- h-BN, Ba_B center: r²SCAN+rVV10 (remark: this charge state isn't settled) distance from the Ba atom to its nearest neighbour, N (charge +1) 2.55 Å, displacement of the Ba atom from the lattice site (charge +1) 1.39 Å